crystal, symmetry, theory, remark, formation energy per atom [eV atom⁻¹]
InAgO, Cmme, DFT (LDA), doubtful: it relaxed to a cell whose proportions differ from the given one's by over 8%, -0.47
HfVB2, P63/mmc, DFT (PBE), -, -0.62